ML NbOI$_2$ (NbOI$_2$ structure), at +4% biaxial strain, uniform polarization reversal at fixed lattice, s is the path length over all atoms
functional: r2SCAN+rVV10
remark: not checked against measurements
relative energy ΔE at path coordinate s = 0.06 Å: 8.0 meV per 8-atom cell
relative energy ΔE at path coordinate s = 0.16 Å: 97.4 meV per 8-atom cell
relative energy ΔE at path coordinate s = 0.25 Å: 170.8 meV per 8-atom cell
relative energy ΔE at path coordinate s = 0.38 Å: 51.6 meV per 8-atom cell
relative energy ΔE at path coordinate s = 0.48 Å: 16.9 meV per 8-atom cell